formula	space group	case	theory	²⁷Al quadrupolar coupling constant [MHz]	quadrupole asymmetry parameter	net unpaired spin inside the atomic Voronoi polyhedron [electrons]	s-orbital spin population in the atom's PAW sphere [electrons]	p-orbital spin population in the atom's PAW sphere [electrons]	d contribution to the site's PAW-sphere spin magnetisation [electrons]
wurtzite AlN	P63mc	C on N's site next to Mg on Al's site, charge -1, spin 1/2, about C3v symmetry, nucleus: Al with 3 N at 1.89 to 1.92 Å and 1 C at 1.91 Å, 1.91 Å from the atom with the most spin, mean of 3 alike	DFT-HSE06	-7.15	0.64	0.010	-0.003	-0.003	0.006